TaWMoAsP₂ (Cm)
functional: r²SCAN
remark: doubtful: it includes the strain energy of another functional's geometry
energy relative to the composition-weighted average of TaWMoP₃ and TaWMoAs₃ in their Amm2 forms: 17.69 meV per atom